Calculated properties

CaF2 [Fm-3m, #225], oxygen replacing fluorine complexed with a fluorine vacancy defect, charge -1, C2v symmetry, local vibrational mode: the highest of 3 / PBEsol at r2SCAN's lattice / harmonic wavenumber 466 1/cm
otherwise H-covered Ge(001)-2×1, with its top layer of Si, band of the bend of SiH bonded to two Ge (the higher in wavenumber of 2 such; one mode per cell) at the reacting site after the step Cl* + H* → HCl(g) (with both atoms from the first of two neighbouring top atoms that aren't dimerised (SiH-Cl and SiH-H); each site atom also has an outer H), 2.6 nm² cell / r2SCAN+rVV10 (remark: not checked against measurements; the product may have lower forms) / absolute IR intensity A per cell (E-field perpendicular to the surface) 0.0 km/mol
Si dangling-bond defect (nearest neighbors: two O, one Si) near the Si0.75Ge0.25(110)/SiO2 interface with the Si0.75Ge0.25 epitaxially strained to Si, 1.4 Å into the amorphous SiO2 from interface 1, total charge 0, reaction: Si• + H2S → Si-SH + H / HISS (remark: one path at one site in one model; the bonds that change differ from those named; the released atom ends up bonded, not free; an end point may not be fully relaxed; the path dips below its start; not checked against measurements) / EIS relative to neutral DB + H2S(g) 0.71 eV
heavily beryllium-doped silicon (Fd-3m, 3.12% of sites substituted, 1.5×10²¹ cm⁻³), periodic array of neutral dopants, at the undoped r2SCAN lattice, no spin-orbit coupling / LAK on r2SCAN geometries (remark: not checked against measurements; the band is ill-defined at some k-points; the Fermi level is uncertain) / Fermi level position below the valence band maximum 0.620 eV / conduction band edge energy measured from the Fermi level 1.602 eV